DFT results

When the reaction H2O* → OH* + H* on Ru(10-15) precovered with 2.2 tmm per nm² (1.35 nm² cell, tmm: trimethylenemethane) is calculated with rev-vdW-DF2 (remark: the layer has a lower arrangement that the search missed; counts from the reactant's rearranged layer; the search may have missed a lower arrangement of the layer), the O-H distance in the transition state (breaking bond) is 1.44 Å, the magnitude of the transition state's imaginary frequency (rigid slab) is 1174 cm-1, the net Bader charge on the adsorbate in the transition state is -0.38 e and the zero-point correction to the forward barrier is -0.22 eV. We ran rev-vdW-DF2 on H2O2* → OOH* + H* on Ir(111) precovered with 7.8 CO/nm² (1.03 nm² cell) (remark: the layer rearranges into a higher form than its reference, and a lower one may exist) and found that its O-H distance in the transition state (breaking bond) is 1.42 Å, its magnitude of the transition state's imaginary frequency (rigid slab) is 952 cm-1, its net Bader charge on the adsorbate in the transition state is -0.20 e and its zero-point correction to the forward barrier is -0.21 eV.